crystal; symmetry; functional; incompressibility [GPa]
MgIn3As3Te; R3m; r²SCAN+rVV10; 53